r²SCAN run on NbB2 (space group P6/mmm), vacancy-assisted rhenium migration, on Nb's site, paired with a vacancy of Nb finished: Bader charge of Re (in the lowest state) = 0.59 e, magnetic moment of Re (in the lowest state) = 0 μB, relaxation volume (in the lowest state) = -6.3 Å³, shortest Re-B distance (in the lowest state) = 2.25 Å
r²SCAN run on MoN (space group Pnma), interstitial Re finished: Bader charge of Re = 0.79 e, magnetic moment of Re = 0 μB, relaxation volume = 23.2 Å³, shortest Re-N distance = 1.90 Å, shortest Re-Mo distance = 2.47 Å
r2SCAN+rVV10 run on lone rhenium atom on a free-standing one-layer 1H-MoSe2 membrane with one vacant Se column (two Se atoms missing), where it lands finished: Bader charge of Re = -0.23 e, Hirshfeld moment of Re = 0.34 μB, net spin moment = 1 μB, shortest Re-Mo distance = 2.38 Å